Within hybrid DFT (HSE06), the Ca-S pair (Ca_Ga–S_N) in GaN (charge +1, spin 1/2, about Cs symmetry, nucleus: Ca with 4 N at 2.18 to 2.53 Å and 1 S at 2.53 Å, part of the defect, 2.22 Å from the atom with the most spin) is found to have a CQ(⁴³Ca) of 3.64 MHz, an EFG asymmetry parameter η of 0.16, a Voronoi atomic spin population ρ of 0.040 electrons, a s-orbital spin population in the atom's PAW sphere of 0.003 electrons, a site-projected net spin of p character (PAW sphere) of 0.013 electrons and an integrated d spin density inside the atomic PAW sphere of 0.025 electrons.

Ca on Al's site next to Y on Al's site in wurtzite AlN in P63mc (charge +1, spin 1, about Cs symmetry, nucleus: Ca with 5 N at 2.19 to 2.69 Å, part of the defect, 2.21 Å from the atom with the most spin) was studied in PBEsol on HSE06 geometries (remark: the sign means little, as η is near 1), where its CQ(⁴³Ca) equals -2.64 MHz.

Ca on Y's site next to Ge on Y's site in cubic Y2O3 in Ia-3 (charge +1, spin 1/2, on the Y site with 6 O at a mean 2.28 Å and the Y site with 6 O at a mean 2.28 Å, about C1 symmetry, nucleus: Ca with 6 O at 2.32 to 2.60 Å, part of the defect, 2.38 Å from the atom with the most spin) was studied in hybrid DFT (HSE06), where its CQ(⁴³Ca) equals -4.34 MHz, its EFG asymmetry parameter η equals 0.45, its Voronoi atomic spin population ρ equals -0.004 electrons, its s-orbital spin population in the atom's PAW sphere equals -0.001 electrons and its integrated d spin density inside the atomic PAW sphere equals -0.002 electrons.

Within PBEsol on HSE06 geometries, Ca replacing Zr in baddeleyite (ZrO₂) (charge -1, spin 1/2, about C1 symmetry, nucleus: Ca with 7 O at 2.21 to 2.42 Å, part of the defect, 2.28 Å from the atom with the most spin) (remark: this charge is never the stable one) is found to have a CQ(⁴³Ca) of -1.33 MHz and a Voronoi atomic spin population ρ of -0.003 electrons.

Within PBEsol on HSE06 geometries, the C-Ca pair (C_Al–Ca_Al) in corundum (Al₂O₃) (charge -3, spin 1/2, about C1 symmetry, nucleus: Ca with 6 O at 2.06 to 2.40 Å and 1 C at 2.75 Å, part of the defect, 2.75 Å from the atom with the most spin) is found to have a CQ(⁴³Ca) of -5.09 MHz and a Voronoi atomic spin population ρ of 0.003 electrons.